{"compound": "ThNI", "space_group": "P4/nmm", "method": "rVV10", "atomic volume [Å³ per atom]": 26.6}